DFT results

Al2Cu6GaIn3O12 [#162] by BLYP => energy of mixing from Cu2InGaO4 and Cu2InAlO4 in the P-3m1 structure -0.692 meV/atom
Cu6In3AlGa2O12 [P-31m] by BLYP => energy of mixing from Cu2InGaO4 and Cu2InAlO4 in the P-3m1 structure -1.036 meV/atom